At the r²SCAN+rVV10//rev-vdW-DF2 level, the reaction CH3N* → CH2N* + H* on Al/Ni-terminated NiAl(110) (remark: not checked against measurements) shows a reaction energy with each species adsorbed separately of 0.24 eV.